DFT results

m-HfO2, Ir_Hf center, μ_tot(q = +2) = 3 μB, μ_tot(q = +1) = 2 μB, q = +1 in a metastable atomic configuration / DD-r²SCAN + one-dimensional multiphonon theory with HSE06 coupling (remark: the spin is unsure; the carrier changes its orbital on the way; the host also self-traps holes; such values missed their lab check badly, and real capture can be far faster) / σp (direct multiphonon, 300 K, q = +1) 4.7e-19 cm²
wurtzite GaN (P63mc), interstitial Ru, net spin 0 μB at charge +2 and 1 μB at charge +1 / HSE06 + one-dimensional multiphonon theory (remark: one charge is never the lowest (negative U); from an extrapolated curve; other routes probably dominate; such values missed their lab check badly, and real capture can be far faster) / electron trapping cross-section at 300 K, direct multiphonon mechanism, trap charge +2 before capture 1e-14 cm² / electron trapping cross-section at 150 K, direct multiphonon mechanism, trap charge +2 before capture 1.9e-14 cm² / electron trapping cross-section at 450 K, direct multiphonon mechanism, trap charge +2 before capture 7.1e-15 cm² / nonradiative electron capture coefficient at 300 K, direct multiphonon emission, for a center initially in charge state +2 2.7e-07 cm³/s / local Arrhenius activation energy of the electron-capture cross-section σn at about 300 K, trap charge +2 before capture -0.02 eV
diamond cubic Si (Fd-3m), interstitial Nb, net spin 2 μB at charge +1 and 1 μB at charge 0 / HISS + one-dimensional multiphonon theory with HSE06 coupling (remark: from an extrapolated curve; other routes probably dominate; such values missed their lab check badly, and real capture can be far faster) / electron trapping cross-section at 300 K, direct multiphonon mechanism, trap charge +1 before capture 2e-20 cm²